{"formula": "YAuZnIn", "sg": "F-43m", "xc": "LDA", "calculated band gap [eV]": 0.00}
{"formula": "rhombohedral K2RbBiF6", "sg": "R3", "case": "+1% biaxial strain in the (11-20) plane", "xc": "HSE06", "calculated smallest direct gap [eV]": 6.264}